Task: estimate the PET-MAD-S 1.6 (machine-learned potential) result for Mg2ZnHgTe4 [Aem2].
Answer: aggregate shear-wave velocity V_S 1.713 km/s and Debye temperature (elastic) 178.7 K

Q: What does r2SCAN give for orthorhombic HfAg2Rb2Se4 [C222]?
A: The aggregate shear-wave velocity V_S is 1.447 km/s and the Debye temperature (elastic) is 154.1 K.

Q: What does PBEsol give for hexagonal GaInFe4N2 [P-6m2]?
A: The aggregate shear-wave velocity V_S is 3.211 km/s and the Debye temperature (elastic) is 480.9 K.

Q: What does PBEsol give for hexagonal dihafnium silicide [P-62m]?
A: The aggregate shear-wave velocity V_S is 2.758 km/s and the Debye temperature (elastic) is 344.8 K.

Task: estimate the MACE-MPA-0 (machine-learned potential) result for monoclinic Al4Cu2MoNb [C2].
Answer: aggregate shear-wave velocity V_S 3.096 km/s and Debye temperature (elastic) 420.6 K

Q: What does PET-OMat-S (machine-learned potential) give for Ti2MnFe [Pm-3m]?
A: The aggregate shear-wave velocity V_S is 3.343 km/s and the Debye temperature (elastic) is 473.1 K.

Task: estimate the r2SCAN result for tetragonal PuSi3 [P4/mmm].
Answer: aggregate shear-wave velocity V_S 3.149 km/s and Debye temperature (elastic) 407.4 K

Q: What does PBEsol give for tetragonal In3LiCo4 [P4/mmm]?
A: The aggregate shear-wave velocity V_S is 2.134 km/s and the Debye temperature (elastic) is 298.7 K.